Within r2SCAN, B at a Si site of the [001] Σ5 (210) symmetric tilt grain boundary in C1 (CaF2-type) NiSi2 (site of lowest segregation energy, one solute atom per 1.30 nm²) is found to have a nearest Si neighbor distance of the B solute of 2.00 angstrom, a nearest Ni neighbor distance of the B solute of 2.25 angstrom, a q_Bader of the B solute of -1.83 e and a V_Vor(B solute) of 12.3 Å3.
interstitial B at the (103)[010] symmetric tilt grain boundary in C11b MoSi2 (most stable site, one solute atom per 0.99 nm²) was studied in r2SCAN, where its nearest Si neighbor distance of the B solute equals 1.91 angstrom, its nearest Mo neighbor distance of the B solute equals 2.17 angstrom, its q_Bader of the B solute equals -2.34 e and its V_Vor(B solute) equals 8.8 Å3.
B substituting for Si at the coincidence interface of tetragonal MoSi2(110) with Si-terminated 3C-SiC(111) (most stable site, one solute atom per 0.71 nm², matched at 4:9 surface cells, rotated by 0.1°, SiC strained by -2% and -2.3%) was studied in r2SCAN (remark: an idealized interface, with no sites tried inside the SiC), where its nearest Si neighbor distance of the B solute equals 1.98 angstrom, its nearest Mo neighbor distance of the B solute equals 2.41 angstrom and its V_Vor(B solute) equals 12.4 Å3.